Calculated properties

Task: estimate the r²SCAN-D4//ωB97X-D3(BJ) result for the reaction BF$_2$Cl(g) + e⁻ → BF$_2$(g) + Cl⁻(g) (remark: not checked against measurements).
Answer: thermochemical reaction threshold ΔE(0 K) 1.55 eV

Task: estimate the B2GP-PLYP-D3(BJ)//ωB97X-D3(BJ) result for the gas-phase dissociative ionization e⁻ + BF3(OMe2) → BF3⁺ + Me2O + 2 e⁻ (remark: not checked against measurements).
Answer: thermochemical reaction threshold ΔE(0 K) 16.03 eV

Task: estimate the PBE0-D3(BJ)//ωB97X-D3(BJ) result for the gas-phase dissociative ionization e⁻ + SiH3(OPh) → SiH2(OPh) + H⁺ + 2 e⁻ (remark: not checked against measurements).
Answer: thermochemical reaction threshold ΔE(0 K) 17.36 eV

Task: estimate the PBE0-D3(BJ)//ωB97X-D3(BJ) result for the gas-phase dissociative ionization e⁻ + NbO(OH) → NbO + OH⁺ + 2 e⁻ (remark: not checked against measurements).
Answer: thermochemical reaction threshold ΔE(0 K) 17.45 eV

Q: What does CCSD(T)//ωB97X-D3(BJ) give for the OsCl + O⁺ + 2e⁻ channel in the electron ionization of gas-phase OsOCl (remark: not checked against measurements; some of this molecule's thresholds have a large triples correction)?
A: The thermochemical reaction threshold ΔE(0 K) is 19.63 eV.

Q: What does CCSD(T)//ωB97X-D3(BJ) give for the gas-phase electron-impact dissociative ionization HfF(OH)$_3$ + e⁻ → OH⁺ + HfF(OH)$_2$ + 2e⁻ (remark: not checked against measurements)?
A: The thermochemical reaction threshold ΔE(0 K) is 18.64 eV.

Task: estimate the PBE0-D3(BJ)//ωB97X-D3(BJ) result for the reaction C$_2$HF(g) + e⁻ → C$_2$F(g) + H⁻(g) (parent molecule: fluoroacetylene) (remark: not checked against measurements).
Answer: thermochemical reaction threshold ΔE(0 K) 5.02 eV

Q: What does ωB97M-V//ωB97X-D3(BJ) give for the gas-phase dissociative ionization e⁻ + HfCl2(OMe)2 → HfCl(OMe)2 + Cl⁺ + 2 e⁻ (remark: not checked against measurements)?
A: The thermochemical reaction threshold ΔE(0 K) is 18.35 eV.